With PBEsol on rescaled r2SCAN geometries, we obtain for brittle cleavage along a (0001) sheet of Se solutes occupying Ru lattice sites in Ru [P6₃/mmc, #194] (3.95 Se per nm² or 1 per 4 primitive cells of the plane, neutral cell, cut between atomic planes 2.13 Å apart) (remark: not checked against measurements) a change in rigid work of separation per Se atom relative to the pure crystal of -2.43 eV, a maximum traction under rigid separation (estimated at the r2SCAN peak-traction opening) of 31.8 GPa and a relative change in peak traction compared with the pure crystal, estimated at the r2SCAN peak opening of -24.4 %.